SCAN+rVV10 run on Cd4ZnSTe4 (R3m, No. 160), -1% biaxial strain in the (11-20) plane finished: calculated smallest direct gap = 0.576 eV